formula  space group  case  functional  result
GeIrY  Pnma, No. 62  (010) surface plane, t_film = 6.4 Å  HISS  work function Φ 3.97 eV
stannite CdCu2GeTe4  -  Pd-on-Cd substitution (Pd_Cd), 1 out of 4  DFT (PBEsol)  substitutional energy 0.49 eV